Simulation summary

DFT-LDA gives rutile-phase TiO$_2$ ((111)-oriented film strained by 25% of its lattice mismatch with RuO$_2$, C2/m phase) (remark: not checked against measurements) a strain energy E$_{strain}$ relative to the zero-stress cell of 1.9 meV per formula unit, an average biaxial stress (+ tensile, − compressive) of -1.1 GPa, an in-plane strain ε$_∥$ applied via the basal lattice parameter (> 0 for tension) of -0.67 % and an ε$_{in}$-plane imposed through lattice constant c (tensile strain positive) of 1.35 %.
DFT-LDA predicts that rutile-phase TiO$_2$ ((100) film at -2% biaxial strain, space group Pnnm) (remark: not checked against measurements) has a strain energy E$_{strain}$ relative to the zero-stress cell of 23.8 meV per formula unit and an average biaxial stress (+ tensile, − compressive) of -6.4 GPa.
DFT (PBEsol) predicts that SrTiO$_3$ (perovskite, 4 f.u. cell, 1 Ba in place of Sr) ((001) film at -2% biaxial strain, space group Cmm2) (remark: not checked against measurements; for one orientation of the dopants) has a strain energy E$_{strain}$ relative to the zero-stress cell of 40.0 meV per formula unit and an average biaxial stress (+ tensile, − compressive) of -5.7 GPa.
r²SCAN+rVV10 predicts that Sr$_3$Ti$_2$O$_7$ (Ruddlesden-Popper) ((001) film clamped to the lattice of SrVO3, space group Ccce) (remark: not checked against measurements) has a strain energy E$_{strain}$ relative to the zero-stress cell of 113.0 meV per formula unit, an average biaxial stress (+ tensile, − compressive) of -6.4 GPa and an ε$_{biaxial}$ (positive in tension) of -1.86 %.
r²SCAN+rVV10 predicts that rutile-phase TiO$_2$ ((100) film strained 50% of the way to the lattice of WO2, space group Pnnm) (remark: not checked against measurements; its symmetry isn't settled) has a strain energy E$_{strain}$ relative to the zero-stress cell of 46.0 meV per formula unit, an average biaxial stress (+ tensile, − compressive) of -4.5 GPa, an in-plane strain ε$_∥$ applied via the basal lattice parameter (> 0 for tension) of 3.31 % and an ε$_{in}$-plane imposed through lattice constant c (tensile strain positive) of -3.03 %.
DFT (PBEsol) predicts that rutile TiO2 with 2 Al for Ti and 1 O vacancy in 8 formula units (lowest arrangement found, (101) film clamped to the lattice of MoO2, space group P1) (remark: not checked against measurements) has a strain energy E$_{strain}$ relative to the zero-stress cell of 110.8 meV per formula unit, an average biaxial stress (+ tensile, − compressive) of 10.5 GPa, an in-plane strain ε$_∥$ applied via the basal lattice parameter (> 0 for tension) of 6.54 % and an ε$_{in}$-plane imposed through lattice constant c (tensile strain positive) of -5.91 %.
DFT (PBEsol) predicts that rutile-phase TiO$_2$ containing 2 Al in place of Ti and 1 vacant O site per 16 formula units (lowest-energy config. found, (110) film, ε$_{biaxial}$ = +2%, SG Cm) (remark: not checked against measurements; the rutile cell can't hold a distortion that may lower it; for one orientation of the dopants) has a strain energy E$_{strain}$ relative to the zero-stress cell of 33.5 meV per formula unit and an average biaxial stress (+ tensile, − compressive) of 8.1 GPa.
r²SCAN+rVV10 gives Sn-doped rutile TiO$_2$ (1 Sn replacing Ti in 8 formula units) ((110) thin film commensurately strained to SnO$_2$, film space group Cm) (remark: not checked against measurements) a strain energy E$_{strain}$ relative to the zero-stress cell of 208.3 meV per formula unit, an average biaxial stress (+ tensile, − compressive) of 15.1 GPa, an in-plane strain ε$_∥$ applied via the basal lattice parameter (> 0 for tension) of 2.98 % and an ε$_{in}$-plane imposed through lattice constant c (tensile strain positive) of 7.32 %.
DFT-LDA predicts that Ca$_3$Ti$_2$O$_7$ (Ruddlesden-Popper) ((001) film at 0% biaxial strain, space group Cmc21) (remark: not checked against measurements) has a strain energy E$_{strain}$ relative to the zero-stress cell of 4.3 meV per formula unit and an average biaxial stress (+ tensile, − compressive) of 0.0 GPa.
r²SCAN+rVV10 predicts that Ba$_2$TiO$_4$ (Ruddlesden-Popper) ((001) film at +2% biaxial strain, space group Cmcm) (remark: not checked against measurements) has a strain energy E$_{strain}$ relative to the zero-stress cell of 40.2 meV per formula unit and an average biaxial stress (+ tensile, − compressive) of 2.8 GPa.
r²SCAN+rVV10 predicts that the perovskite compound BaZrO$_3$ ((001) film at +2% biaxial strain, space group Fmmm) (remark: not checked against measurements) has a strain energy E$_{strain}$ relative to the zero-stress cell of 62.1 meV per formula unit and an average biaxial stress (+ tensile, − compressive) of 6.6 GPa.
DFT-LDA gives rock-salt MgO with 4 Be for Mg in 16 formula units (one quasi-random cell, (111) film at +2% biaxial strain, space group P1) (remark: not checked against measurements; for one orientation of the dopants) a strain energy E$_{strain}$ relative to the zero-stress cell of 13.9 meV per formula unit and an average biaxial stress (+ tensile, − compressive) of 6.1 GPa.
r²SCAN+rVV10 predicts that rutile-phase TiO$_2$ containing 2 Y in place of Ti and 1 vacant O site per 8 formula units (most energetically favorable configuration examined, (101) film epitaxially constrained to the IrO$_2$ lattice, symmetry P1) (remark: not checked against measurements; the rutile cell is partly reconstructed) has a strain energy E$_{strain}$ relative to the zero-stress cell of 83.1 meV per formula unit, an average biaxial stress (+ tensile, − compressive) of -3.0 GPa, an in-plane strain ε$_∥$ applied via the basal lattice parameter (> 0 for tension) of -5.57 % and an ε$_{in}$-plane imposed through lattice constant c (tensile strain positive) of 0.77 %.
DFT-LDA gives the perovskite compound SrTiO$_3$ ((110) film coherently strained to SrNbO$_3$, space group Cc) (remark: not checked against measurements; its symmetry isn't settled) a strain energy E$_{strain}$ relative to the zero-stress cell of 112.7 meV per formula unit, an average biaxial stress (+ tensile, − compressive) of 9.1 GPa and an ε$_{biaxial}$ (positive in tension) of 3.19 %.
DFT (PBEsol) predicts that the perovskite compound CaHfO$_3$ (film orientation: (111), biaxial strain: -2%, SG: P21/c) (remark: not checked against measurements) has a strain energy E$_{strain}$ relative to the zero-stress cell of 36.8 meV per formula unit and an average biaxial stress (+ tensile, − compressive) of -4.9 GPa.
DFT-LDA predicts that the perovskite compound LaScO$_3$ (film orientation: (001), biaxial strain: +3%, SG: P21/m) (remark: not checked against measurements) has a strain energy E$_{strain}$ relative to the zero-stress cell of 110.7 meV per formula unit and an average biaxial stress (+ tensile, − compressive) of 8.6 GPa.